Computed values

Crystal	Space group	System	Functional	Electron affinity [eV]
ordered Cd0.5Zn0.5Te(11-20) surface	No. 160	film thickness 8.8 Å	PBEsol	3.64